compound	symmetry	system	theory	remark	result
osbornite (TiN)	-	+1.5% uniaxial strain along [110], other dimensions held	DFT-r2SCAN	-	average DOS within approximately ±0.2 eV of the Fermi level 0.404 states/eV per atom; average band velocity magnitude at E_F 7.337 10⁵ m/s
PtBi2	P-3m1, #164	-	WC	-	average DOS within approximately ±0.2 eV of the Fermi level 0.607 states/eV per atom; average band velocity magnitude at E_F 8.253 10⁵ m/s
Ga4AsSb2P	Pm, #6	on the lattice of In4AsSb2P	DFT-PBEsol	doubtful	average DOS within approximately ±0.2 eV of the Fermi level 0.079 states/eV per atom
InAuO	Cmme, #67	at 12 GPa	DFT-PBEsol	doubtful: it relaxed to a cell whose proportions differ from the given one's by over 8%	average DOS within approximately ±0.2 eV of the Fermi level 0.124 states/eV per atom
WC-type TaN	-	-	DFT (LDA)	-	average DOS within approximately ±0.2 eV of the Fermi level 0.037 states/eV per atom
FeTi2CSn	P4/mmm	on the lattice of FeMn2CSn	DFT-PBE	-	average DOS within approximately ±0.2 eV of the Fermi level 0.896 states/eV per atom; spin polarisation near the Fermi level 2.17 %; largest local magnetic moment (spin contribution) 0.829 μB
1T-VTe2	-	-	PBE+rVV10L	-	average DOS within approximately ±0.2 eV of the Fermi level 0.673 states/eV per atom; average band velocity magnitude at E_F 3.264 10⁵ m/s; spin polarisation near the Fermi level 2.00 %; largest local magnetic moment (spin contribution) 0.726 μB
LaCu2	P6/mmm, #191	-	rSCAN	-	average DOS within approximately ±0.2 eV of the Fermi level 0.565 states/eV per atom; average band velocity magnitude at E_F 5.891 10⁵ m/s